DFT results

Q: What does r²SCAN+D4 give for Cl2 Si1 Th2 (P$\bar{3}$m1)?
A: The density is 6.58 g/cm³, the energy above competing phases is -25 meV/atom and the states at Fermi level is 0.41 per eV per atom.

Q: What does r2SCAN give for Bi1 Hf1 Ni1 (Pmma)?
A: The density is 11.01 g/cm³, the energy above competing phases is -55 meV/atom, the cohesive energy is 4.83 eV/atom and the states at Fermi level is 0.50 per eV per atom.

Q: What does r²SCAN+U+rVV10 give for Bi2 Co1 O7 S1 (Pbcm)?
A: The density is 6.90 g/cm³ and the energy above competing phases is 2 meV/atom.

Task: estimate the r2SCAN result for Cd4 Pd1 (Im$\bar{3}$m).
Answer: density 7.70 g/cm³, energy above competing phases 54 meV/atom, cohesive energy 1.86 eV/atom and states at Fermi level 0.23 per eV per atom